monoclinic Ba4AuO (space group P2_1/m, No. 11) was studied in r²SCAN, where its formation energy equals -1.19 eV per atom.

tetragonal Ag2BeSiSe4 (space group I-4, No. 82) was studied in r²SCAN, where its formation energy equals -0.48 eV per atom.

Within r2SCAN+rVV10, triclinic C6H14I4N2O2Zn (space group P-1, No. 2) is found to have a formation energy of -0.42 eV per atom.

Within r²SCAN, cubic Sr2Au6Al (space group Fm-3m, No. 225) is found to have a formation energy of -0.64 eV per atom.

monoclinic RaLuF5 (space group C2/c, No. 15) was studied in r²SCAN, where its formation energy equals -4.29 eV per atom.

tetragonal K4CuV5O15Cl (space group P4, No. 75) was studied in r2SCAN+U, where its formation energy equals -2.27 eV per atom.

Within r²SCAN, tetragonal Mg5ZnIn (space group P4/mmm, No. 123) is found to have a formation energy of -0.03 eV per atom.

V2W3Mo3 (space group Immm) was studied in r²SCAN, where its formation energy equals -0.07 eV per atom.

monoclinic BaP4O11 (space group P2_1/c, No. 14) was studied in r²SCAN, where its formation energy equals -2.47 eV per atom.

triclinic C18H16CuNa2O16 (space group P-1, No. 2) was studied in r2SCAN+rVV10, where its formation energy equals -0.79 eV per atom.

Within r²SCAN, orthorhombic Y2Zn3Sn (space group Pmm2, No. 25) is found to have a formation energy of -0.53 eV per atom.

Within r²SCAN, tetragonal Sc4CSe3 (space group I4/mmm, No. 139) is found to have a formation energy of -1.52 eV per atom.

Within r2SCAN+rVV10, monoclinic Cs2Tl2Te2Se (space group C2/m, No. 12) is found to have a formation energy of -0.78 eV per atom.

Cs3AcV2O8 (space group P-3m1) was studied in r²SCAN, where its formation energy equals -2.77 eV per atom.

monoclinic Tl2CeSmS4 (space group P2/m, No. 10) was studied in r2SCAN+rVV10, where its formation energy equals -1.69 eV per atom.

Ag2FeSn3Se8 (space group R-3m) was studied in r²SCAN, where its formation energy equals -0.36 eV per atom.